The (0001) surface of BaCu4Ge2 [R-3m] was studied in RPBE (remark: on (0001), O next to Ba, H to Ba and Ge), where its ΔE‡(H2O* dissociation, RPBE) equals 0.28 eV, its H2O dissociation TS energy (RPBE) equals -0.30 eV and its final-state energy EFS for H2O dissociation (adjacent fragments, RPBE) equals -1.39 eV.

the (113) NbW surface [Cmmm, orthorhombic] was studied in r2SCAN, where its vacuum work function equals 3.95 eV.

K(HF)(H2PO4) [P2_1/c, monoclinic] was studied in r2SCAN, where its calculated Eg^dir equals 6.54 eV.

The (0001) surface of Bi2AsS [R-3m] was studied in r2SCAN+rVV10, where its vacuum work function equals 4.66 eV.

Within r2SCAN, Pr3Ni [Pnma, orthorhombic] (remark: 4f levels left out) is found to have a calculated bandgap of 0.00 eV.

Within r2SCAN, Rh3InSnSe2 [R-3m, rhombohedral] is found to have a mean atomic volume of 18.8 Å³/atom.

Within r2SCAN, TbAsS [Pnma, orthorhombic] (remark: 4f moments left out) is found to have a magnetic moment of 0.00 Bohr magnetons per atom.

YIrCu [Imma, orthorhombic] was studied in r2SCAN+rVV10, where its ΔEf equals -0.59 eV/atom.